| crystal | space group | case | theory | remark | isotropic component of the ⁴⁵Sc hyperfine interaction [MHz] | anisotropic hyperfine constant b of ⁴⁵Sc (A∥ = a + 2b) [MHz] |
|---|---|---|---|---|---|---|
| monoclinic HfO<sub>2</sub> | - | N dopant on an O site paired with a Sc dopant on a Hf site, charge -1, spin 1/2, on the O site with 4 Hf at a mean 2.20 Å, about C1 symmetry, nucleus: Sc with 6 O at 2.02 to 2.24 Å and 1 N at 2.53 Å, part of the defect, 2.53 Å from the atom with the most spin | r2SCAN on HSE06 geometries | transition-metal guests' couplings missed their lab check; this charge is never the stable one | 2.86 | 6.61 |
| 4H-SiC | P6<sub>3</sub>mc | Sc dopant on a Si site paired with a native C interstitial, 4H polytype, charge -2, spin 1/2, on the quasi-cubic site of Si, about Cs symmetry, nucleus: Sc with 5 C at 2.09 to 2.17 Å, part of the defect, 2.09 Å from the atom with the most spin | HSE06 hybrid DFT | transition-metal guests' couplings missed their lab check | -16.5 | 19.6 |
| MgO | Fm-3m | B on Mg's site next to Sc on Mg's site, charge +1, spin 1/2, about Cs symmetry, nucleus: Sc with 6 O at 2.04 to 2.19 Å, part of the defect, 3.45 Å from the atom with the most spin | PBEsol on HSE06 geometries | transition-metal guests' couplings missed their lab check | 4.97 | 0.45 |